Computed values

Calculations on the (001) surface of GdPd2Si in Pnma, orthorhombic (8.3 Å thick) with PBEsol yield a surface energy of 1.6 J m⁻².
Calculations on a neutral Ru vacancy (14-fold site) in Hf3Ru4Al in R-3m (32-atom cell, from the pure elements) with r2SCAN yield an E_f of 2.8 eV.